Q: What does r²SCAN+rVV10 give for the reaction P=O + H2O → P(OH)-OH of one molecule with one P=O bond in phosphosilicate glass with one P to eight Si (modelled as Si32P4O74) (at one 1.45 Å bond picked for a low transition state and for a low product, with the attacked P bonded to 4 O, and the double bond's O to 1 P, in the product) (remark: the glass is a bond-switching model)?
A: The net Bader charge of the phosphorus atom under attack is 3.77 e, the QTAIM charge of the double-bond oxygen atom is -1.40 e, the Bader charge q of the O from the incoming molecule is -1.42 e and the AIM charge on the hydrogen atom being transferred is 0.67 e.

Task: estimate the transition-state theory on rev-vdW-DF2//r²SCAN+rVV10 result for tricarbonyl(trimethylenemethane)ruthenium adsorbed on a full inhibitor layer of 1,3-dimethylimidazol-2-ylidene (bound by IMe → C5H7N2* + ½ H2; 3.8 per nm²), less one molecule per cell, on clean Ru(0001) surface (1.57 nm² of surface per supercell) (remark: not checked against measurements; the adsorbed precursor has a lower state, perhaps behind a barrier; with estimated vibrations).
Answer: activation energy for molecular desorption from the Arrhenius equation at 250 °C 0.59 eV, log10(k_des/s⁻¹) for molecular desorption at 150 °C 10.5, log10(k_des/s⁻¹) for molecular desorption at 250 °C 11.9 and log10(k_des/s⁻¹) for molecular desorption at 350 °C 12.8

Q: What does r2SCAN give for substitutional N on the O site in amorphous Ga-Zn-O (Ga:Zn = 2:1) (O site originally coordinated by two Ga at 1.82 and 1.84 Å and one Zn at 1.95 Å) (remark: a learned potential made the glass; not checked against measurements, and a related check on crystals missed; the RPA puts such levels lower in energy; one site in one model)?
A: The (1+/1-) defect level below the bottom of the conduction band is 1.04 eV.

Task: estimate the ωB97X-D3(BJ) result for gaseous Ti(C5Me5)(OMe)2⁻ (singlet, anion of: dimethoxo(pentamethylcyclopentadienyl)titanium) (remark: a ground state's spin is unsure; more diffuse functions might bind the anion more; the ion is at best metastable).
Answer: zero-point energy E_ZP 8.265 eV

Task: estimate the HSE06 on r²SCAN geometries result for SnO2:As (P42/mnm, 6.25% of the Sn sublattice, [As] = 1.7×10²¹ cm⁻³) (neutral dopants arranged periodically, fixed undoped r2SCAN cell, without spin-orbit interaction) (remark: not checked against measurements).
Answer: free-electron count per dopant 1 and calculated band gap of the pristine host 2.827 eV

Task: estimate the optB88-vdW//r²SCAN+rVV10 result for the reaction O-H* + Mo(NtBu)2(NMe2)2 → O-Mo(NtBu)2(NMe2)* + HNMe2 (Mo(NtBu)2(NMe2)2 = bis(tert-butylimido)bis(dimethylamido)molybdenum) at a full inhibitor layer of acetylacetone (enol) (bound by Hacac + OH* → C5H7O2* + H2O; 3.6 per nm²), less one molecule per cell, on amorphous Al2O3 with 7.2 OH per nm² (1.11 nm² cell) (remark: not checked against measurements; one patch of a glass that a learned potential made; the slab has a lower form).
Answer: adsorbed-product state energy with respect to the isolated reactants 0.01 eV and reaction energy from the separated reactants to the separated products 0.34 eV

Q: What does RPBE//rev-vdW-DF2 give for the reaction H2* → 2 H* on Mo(321) (remark: it probably has a faster way to split)?
A: The reaction barrier measured from the adsorbed reactant is 0.03 eV and the E_TS relative to the gas-phase reactant is -0.24 eV.

Task: estimate the r2SCAN result for wurtzite-type GaN doped with magnesium on 8.33% of the cation sites and oxygen on 8.33% of the anion sites (zero external stress, random alloy modelled by one Ga44Mg4N44O4 SQS, no domain walls) (remark: not checked against measurements).
Answer: C11 338 GPa, C12 129 GPa, C13 95 GPa, C33 363 GPa and C44 90 GPa

Task: estimate the RPBE//rev-vdW-DF2 result for the reaction cyclo[CH(O)CH2CH2CHCHCH2CH2CH]* → cod* + O* on Ir(211) (cod: 1,5-cyclooctadiene).
Answer: reaction barrier measured from the adsorbed reactant 0.97 eV

Task: estimate the HSE06 result for a native O interstitial in bixbyite In2O3 (charge +1, spin 1/2, about C1 symmetry, nucleus: In with 6 O at 2.08 to 2.21 Å, 3.15 Å from the atom with the most spin) (remark: the isotropic part lacks core polarization).
Answer: isotropic part of the ¹¹⁵In hyperfine interaction -26.1 MHz and axial component of the ¹¹⁵In hyperfine tensor, (A∥ − a_iso)/2 -0.36 MHz

Task: estimate the RPBE//rev-vdW-DF2 result for the reaction between an adsorbed hydrogen atom and adsorbed Ru(CH3CH(CH2)CH3)F4 yielding surface-bound RuF4 and CH3CH(CH3)CH3 on the aluminum-terminated RuAl(100) surface (remark: this method puts whole depositions too far uphill).
Answer: reaction energy at infinite separation of the adsorbed species -0.42 eV

Task: estimate the ωB97X-D3(BJ) result for gaseous Si(O)HBr⁻ (doublet, anion of: bromohydridooxosilicon).
Answer: vibrational wavenumber in the harmonic approximation (mode 1 out of 6, lowest first) 195 1/cm, vibrational wavenumber in the harmonic approximation (mode 2 out of 6, lowest first) 333 1/cm, vibrational wavenumber in the harmonic approximation (mode 3 out of 6, lowest first) 651 1/cm, vibrational wavenumber in the harmonic approximation (mode 4 out of 6, lowest first) 757 1/cm, vibrational wavenumber in the harmonic approximation (mode 5 out of 6, lowest first) 1118 1/cm and vibrational wavenumber in the harmonic approximation (mode 6 out of 6, lowest first) 1971 1/cm

Task: estimate the rev-vdW-DF2 on r²SCAN+rVV10 geometries result for the reaction Hf-O + CH3OH → Hf-OCH3 + H-O of one molecule with one Hf-O bond in amorphous HfO2 (at one 2.2 Å bond picked as typical, with the attacked Hf bonded to 8 O, and the leaving O to 3 Hf at angles of 103° and 144° to the bond) (remark: not checked against measurements; a learned potential made the glass; other bonds change too; the search is unsure in glasses with a metal).
Answer: energy of the molecular precursor state relative to the gas-phase molecule plus the empty glass 2.59 eV

Task: estimate the r²SCAN+rVV10 with HSE06 band edges result for substitutional Fe on the Ge site in α-GeTe (μ_i = μ_i(pure element) for every species) (remark: not checked against measurements).
Answer: formation energy ΔE_f with the Fermi level at the center of the bandgap 0.61 eV and equilibrium charge state for a mid-gap Fermi level 0.00 e

Task: estimate the DD-PBE0 result for O vacancy in a-Ga2O3 (averaged over sites, Fermi level at E_C, chemical potential from ½O2) (remark: a learned potential made the glass; not checked against measurements).
Answer: formation energy of the defect in the +2 charge state 6.23 eV and formation energy of the defect in the 0 charge state 4.03 eV

Task: estimate the HSE06-D3//r²SCAN+rVV10 result for SiMe3(NMe2) adsorbed on bare α-quartz SiO2(0001), closed by siloxane bridges (coverage 0.70 per nm², intact) (remark: not checked against measurements).
Answer: adsorption energy E_ads (negative = exothermic) -0.62 eV

Task: estimate the r²SCAN ΔSCF on r²SCAN+rVV10 geometries result for a surface Si atom (bonded to 3 Si, and to Cl of the adsorbate; 0.3 Å below the adsorbate-free surface's top heavy atom) beside reacted SiH2Cl2 (split into ClH2Si (on Si) and Cl (on Si)) on p(2×2) asymmetric-dimer reconstruction of clean Si(100) (adsorbate coverage of 0.85 per nm²) (remark: its lab check passed, but had no case like this; other products may be lower).
Answer: E_B(Si 2p3/2) (adsorbate-free surface E_vac = 0, calibrated to one experimental line) 105.10 eV, Si 2p3/2 relative binding energy (substrate line set to zero) 0.86 eV, initial-state Si 2p3/2 chemical shift referenced to the substrate signal 0.64 eV and Si 2p3/2 XPS shift due to final-state effects, measured from the substrate's own peak 0.22 eV

Q: What does r²SCAN ΔSCF on r²SCAN+rVV10 geometries give for a surface Co atom (bonded to H and 9 Co; level with the adsorbate-free surface's top heavy atom; one of 2 alike) beside reacted Si2H6 (split into H4Si2 (on Co) and 2 × H (on Co)) on clean Co(0001) surface (adsorbate coverage of 1.19 per nm²) (remark: its lab check passed, but had no case like this; its calibration, in a metal, may not carry over; other products may be lower; about the mean of a spin-split line)?
A: The binding energy of the Co 2p3/2 photoemission line (zero at the Fermi level, calibrated using one measured line) is 778.39 eV.

Task: estimate the RPBE//rev-vdW-DF2 result for the reaction Co(CO)2* → Co(CO)* + CO* on Al/Co-terminated CoAl(110) (remark: may include the slab's own magnetism).
Answer: reaction barrier measured from the adsorbed reactant 0.57 eV

Q: What does scalar-relativistic r²SCAN give for a single gas-phase pair of neutral I and Cs atoms (zero of energy at infinitely separated atoms, lowest electronic state obtained) (remark: not checked against measurements)?
A: The E_int at R = 1.4 Å is 85.96 eV, the E_int at R = 1.5 Å is 62.00 eV, the E_int at R = 1.6 Å is 44.98 eV, the E_int at R = 1.8 Å is 23.67 eV, the E_int at R = 2 Å is 11.51 eV and the E_int at R = 2.2 Å is 4.456 eV.

Task: estimate the TASK on r²SCAN geometries result for SiGe (F-43m) with Tl on 6.25% of the Si sites (1.5×10²¹ cm⁻³) (ordered alloy, periodic array of neutral dopants, at the undoped r2SCAN lattice, no spin-orbit coupling) (remark: not checked against measurements).
Answer: Ω_cell × rms hole–dopant matrix element M_kk′ for k and k′ 0.80 Å⁻¹ apart at 0.36 eV from the band edge 180 eV Å³

Q: What does HSE06-D3(BJ)//r²SCAN+rVV10 give for the reaction SiH2Cl* → SiH2* + Cl* (decomposition of an adsorbed fragment; the group's Cl moves to a surface Ge atom that is three or more bonds from its site, and its Si atom bonds to a surface Ge atom that is two bonds from its site) at the two atoms of one dimer (Ge-SiH2Cl and Ge-Cl) on otherwise unpassivated Ge(001)-(2×1) (slab model with a 2.56 nm² lateral cell) (remark: not checked against measurements)?
A: The ΔE_rxn, product at the best site found is 0.03 eV.

Q: What does r²SCAN with a full core hole give for an O atom (neighbours In at 2.03 Å (which has 6 O), In at 2.07 Å (6 O), In at 2.14 Å (6 O)) in amorphous In-Ga oxide (In:Ga = 1:1) (defect-free, quenched sample 3, 1 eV broadening, energy scale calibrated to ZnO's measured peak) (remark: such values missed their lab check; a learned potential made the glass)?
A: The E_onset (O K-edge, σ = 0.25 Mb) is 531.55 eV, the O K-edge XAS centroid (528–548 eV) is 538.00 eV, the O K-edge XANES peak energy (peak 1 of 2) is 533.7 eV and the energy of the 2nd of 2 peaks in the O K-edge XANES is 538.6 eV.

Task: estimate the r2SCAN result for a Zn atom (bonded to 4 O at 1.89 to 2.04 Å) (the higher in coupling of 2 such) in amorphous In-Ga-Zn oxide (In:Ga:Zn = 2:1:1) (defect-free, quenched sample 7) (remark: such values missed their lab check; a learned potential made the glass; the sign means little, as η is near 1).
Answer: C_Q (e²qQ/h) of ⁶⁷Zn -15.3 MHz and quadrupolar asymmetry parameter η_Q 0.96

Task: estimate the rev-vdW-DF2 result for WOF4 (I4) (remark: not checked against measurements; has imaginary modes).
Answer: harmonic ΔG_f(200 °C) with respect to W(s), O2(g, 1 bar) and F2(g, 1 bar) -2.355 eV/atom, harmonic ΔG_f(300 °C) with respect to W(s), O2(g, 1 bar) and F2(g, 1 bar) -2.290 eV/atom and harmonic ΔG_f(400 °C) with respect to W(s), O2(g, 1 bar) and F2(g, 1 bar) -2.227 eV/atom

Q: What does rev-vdW-DF2 give for HfCpNCl2 adsorbed on Hf/N-terminated HfN(100) (remark: this method missed its lab check; the program warned about an electronic state)?
A: The reaction energy of formation from solid hafnium and the gases CH4, HCl, NH3 and H2 is -1.21 eV.

Task: estimate the LDA on r²SCAN+rVV10 geometries result for a free-standing (100) film of 4 cation layers cut from polar orthorhombic (Pca21) ZrO2 (polar axis c, with 2 H2O taken up on each face per 26 Å² cell) (remark: not checked against measurements).
Answer: E_form from bulk monoclinic P21/c and free molecular H2O at 0 K -150.0 meV per cation and bulk energy difference ΔE, parent phase minus monoclinic (P21/c) phase 40.1 meV per cation

Q: What does r²SCAN+rVV10 give for one Zr atom on substrate-free monolayer 1H-MoS2 with one vacant Mo site (adsorption geometry, 80-atom sheet under periodic boundary conditions)?
A: The absolute HOMO level on the vacuum scale, atom side is -6.06 eV and the lowest unoccupied eigenvalue aligned to the electrostatic vacuum potential on the atom's side is -5.79 eV.

Q: What does r2SCAN give for an In atom (bonded to 6 O at 2.04 to 2.62 Å) in amorphous multicomponent oxide with In, Ga and Zn cations in a mole ratio of 2:2:1 (no defects, quench #6) (remark: such values missed their lab check, which had only other elements; a learned potential made the glass)?
A: The ¹¹⁵In nuclear quadrupole coupling constant (C_Q) is 250 MHz and the quadrupolar asymmetry parameter η_Q is 0.57.

Task: estimate the r2SCAN result for a Zn atom (bonded to 4 O at 1.95 to 2.08 Å) in amorphous InGaZnO4 of low density (5.24 g/cm³) (defect-free, quenched sample 7) (remark: such values missed their lab check; a learned potential made the glass).
Answer: C_Q (e²qQ/h) of ⁶⁷Zn 14.8 MHz and quadrupolar asymmetry parameter η_Q 0.72

Q: What does HSE06 give for interstitial Ti in beta-Si3N4 (P63/m) (charge 0, spin 1, about Ci symmetry, nucleus: Ti with 6 N at 2.44 to 2.46 Å and 6 Si at 2.71 to 2.81 Å, part of the defect and with the most spin) (remark: this charge is never the stable one)?
A: The atomic spin population (Voronoi partitioning) is 1.621 electrons, the s-orbital spin population in the atom's PAW sphere is 0.029 electrons, the l = 1 component of the spin population in the atom's PAW sphere is 0.006 electrons and the d contribution to the site's PAW-sphere spin magnetisation is 1.308 electrons.

Q: What does ωB97X-D3(BJ) give for the reactant complex of the gas-phase reaction HfCpCl3 + SiF(OH)(OSiH3)2 → Hf(OSiF(OSiH3)2)Cl3 + CpH (singlet; second reactant: a molecular model of a silanol beside a fluoride; surface modeled: silica)?
A: The entropy change from the isolated reactants at 298 K and 1 bar is -232.7 J/(mol K) and the sum of Hirshfeld charges on the atoms of the first reactant is -0.04 e.